Q: What does transition-state theory on ωB97M-V//r²SCAN+rVV10 give for the reaction [C4H10O3Si]H* + RuO4 → [C4H10O3Si]ORuO2(OH)* at a full inhibitor layer of butyltrihydroxysilane (bound by Si(nBu)(OH)3 → SiC4H11O3* + H*; 2.8 per nm²) on methyl-functionalized amorphous SiO2 (model of SiOCH) with 2.8 Si-CH3/nm² and 1.4 OH/nm² (1.45 nm² supercell, gas pressure 10 Pa) (remark: not checked against measurements; an unconfirmed saddle; its electronic state is in doubt; one patch of a glass that a learned potential made; the product can fall back, so it assumes a further step that takes 1 s; the slab may have a lower form; with estimated vibrations)?
A: The log10 of the net rate per site in s⁻¹ at 150 °C, ignoring competing reactions is -6.1, the log10 of the net rate per site in s⁻¹ at 250 °C, ignoring competing reactions is -4.8 and the log10 of the net rate per site in s⁻¹ at 350 °C, ignoring competing reactions is -3.8.